Mn-Co compound MnCo3 [I4/mmm], (100) slab, 3.5 Å film by HSE -> total magnetic moment per atom 2.54 μ_B/atom
α-Cu2V2O7, (010) slab, 10.2 Å film by r²SCAN (remark: not the ground state) -> total magnetic moment per atom 0.18 μ_B/atom